Calculated properties

Ga2Mg2Se3Te2 in #164; PBEsol+D3; orientationally averaged effective hole mass (harmonic average): 0.691 mₑ
BePbN2 in I-42d; r2SCAN meta-GGA; orientationally averaged effective hole mass (harmonic average): 0.220 mₑ
FrPtH in Cmcm; DFT (PBEsol) (remark: doubtful); orientationally averaged effective hole mass (harmonic average): 0.547 mₑ
BGa3Al4N8 in #156; mTASK; orientationally averaged effective hole mass (harmonic average): 0.686 mₑ
HfBa4Ge3O12 in #123; r2SCAN meta-GGA (remark: doubtful); orientationally averaged effective hole mass (harmonic average): 1.201 mₑ
Bi2S2Se in #160; r2SCAN+rVV10; orientationally averaged effective hole mass (harmonic average): 0.471 mₑ
Ga2ZnTe2Se2 in #5; r2SCAN meta-GGA; orientationally averaged effective hole mass (harmonic average): 0.270 mₑ; highest Gamma-point phonon wavenumber of the calculated cell: 235.0 cm^-1
Ga3InTe2Se2 in #160; SCAN+rVV10; orientationally averaged effective hole mass (harmonic average): 0.180 mₑ
Ti2Fe3Si in #164; DFT (PBEsol); orientationally averaged effective hole mass (harmonic average): 0.394 mₑ; shear modulus (VRH average): 141.1 GPa; Hill-averaged Young's modulus: 353.0 GPa; highest Gamma-point phonon wavenumber of the calculated cell: 341.7 cm^-1; enthalpy of mixing ΔH_mix from the Pm-3m end members FeSi and FeTi: -151.1 meV per atom; Hill-averaged Poisson ratio: 0.251
MgRbAsBr3Cl3 in #1; BEEF-vdW (remark: doubtful); orientationally averaged effective hole mass (harmonic average): 5.260 mₑ
AlGaIn3N5 in #160; r2SCAN+D4; orientationally averaged effective hole mass (harmonic average): 0.237 mₑ
Ca2MgSbBi in #36; r2SCAN+D4; orientationally averaged effective hole mass (harmonic average): 0.214 mₑ